{"formula": "Zr2Se5S", "sg": "Pm, #6", "case": "carriers: electrons", "xc": "HSE06 with spin-orbit coupling where it matters, at 300 K", "electron density-of-states effective mass (HSE06) [m_0]": 1.06}